Y3GeS2 [C2/c, monoclinic] by MACE-MPA-0 (machine-learned potential) → lowest optical phonon at the zone centre (negative if imaginary) 100.3 cm⁻¹
Ag2GeS3 [Cmc21], +2.4% biaxial strain in the (100) plane, other dimensions held by r2SCAN → hole mass (harmonic mean over directions) 1.054 m_e, energy relative to the unstrained cell 9.902 meV/atom, mean in-plane stress, positive in tension 2.928 GPa
NbTi2CrN4 [R3m, rhombohedral] by PBEsol → volume 9.4 Å³ per atom
rhombohedral KNbO3 [R3m] by PBEsol (remark: doubtful) → hole mass (harmonic mean over directions) 1.666 m_e
Ag2W2NbV3 [Pmm2, orthorhombic], under 3 GPa by MACE-MPA-0 (machine-learned potential) → volume 15.7 Å³ per atom
Cs3TaSeTe3 [R3m] by MVS → mean electron effective mass 1.03 electron masses
ScSF [P4/nmm] by PBEsol → volume 13.4 Å³ per atom
β-Ni4Mo by LDA → formation energy -0.13 eV per atom